[HSE06@PBE] Ge3Si3N8 (Pm), +2% biaxial strain in the (010) plane: computed bandgap = 4.39 eV